Simulation summary

Cd3HgMg2O6 [P1, no. 1]
functional: HSE06
remark: doubtful: it includes the strain energy of another functional's geometry
mixing enthalpy with respect to Cmc21 Hg2MgO3 and Cmc21 Cd2MgO3: -1.316 meV/atom

Pd5BiSe2 [I4/mmm, no. 139]
functional: r²SCAN-L
calculated band gap: 0.00 eV

BeZnS2 [Pna21], (100) surface, 9.3 Å film
functional: LDA
remark: doubtful: it includes the strain energy of another functional's geometry
surface energy σ: 0.65 J m⁻²

MgCu3O4 [Pm-3m]
functional: r²SCAN+D3(BJ)
DOS near EF (about ±0.4 eV): 0.529 states/eV per atom

WMoSi4C6 [P3m1, no. 156], neutral missing C atom (site 5 of 6), simulation box of 48 atoms
functional: HSE06
DOS near EF (about ±0.4 eV): 0.216 states/eV per atom

RuRh4 [R-3m, no. 166]
functional: PBEsol
formation energy per atom: 0.01 eV/atom

Nb3MoRu (010) [Cmcm, no. 63], 16.1 Å thin film
functional: r2SCAN
mean nearest-neighbor separation: 2.723 Å
separation of the film's two opposite outermost atomic planes: 14.24 Å
minimum nearest-neighbour distance: 2.681 Å

Zn2In2S5 [R3m, no. 160], free-standing 2D crystal, 1 ML
functional: rev-vdW-DF2
energy of cleavage: 0.75 J m⁻²

NbWS2Te2, neutral S on the Te site (next to 2 Nb and 1 W) in a sheet, 36-atom supercell, referenced to the pure elements
functional: PET-OMat-S (machine-learned potential)
formation energy E_f: -0.95 eV

Ti3NiAgAl [I4/mmm, no. 139]
functional: MACE-MPA-0 (machine-learned potential)
VRH shear modulus G: 41.14 GPa
isotropic Young's modulus in the Voigt–Reuss–Hill (VRH) scheme: 111.5 GPa
highest Γ-point phonon frequency of the simulation cell: 315.7 cm-1
mixing enthalpy with respect to P4/mmm Ti3Ni2Al and P4/mmm Ti3Ag2Al: 47.93 meV/atom
Poisson's ratio from the Hill-averaged bulk and shear moduli: 0.355
speed of sound (longitudinal, polycrystalline): 5.532 km/s

Eu2Zn4Si3Ge [Amm2, no. 38]
functional: r2SCAN
magnetic moment per atom: 1.39 μB/atom

BaCa2Sn (001) [Cmcm, no. 63], 13.5 Å thin film
functional: rev-vdW-DF2
DOS near EF (about ±0.2 eV): 1.030 states/eV per atom

Th3P4-type U3Sb4, substitutional Ta impurity at the U site, on 1 of 12 sublattice sites
functional: LDA
remark: doubtful: the moment doesn't fit the electron count, so bands are partly filled on this k-mesh
calculated gap between the highest occupied and lowest unoccupied levels: 0.000 eV

YAu2Ga2 (100) [P4/nmm, no. 129], 6.4 Å thin film
functional: r2SCAN
surface energy σ: 1.15 J m⁻²

Rb2AgRhCl6 [Fm-3m], (110) surface, 14.0 Å film
functional: PBEsol
calculated direct gap Eg,dir: 0.276 eV

Sr2MgBi2 (110) [Cmc21, no. 36], 18.8 Å thin film
functional: optB88-vdW
remark: doubtful: it includes the strain energy of another functional's geometry
surface energy σ: 0.88 J m⁻²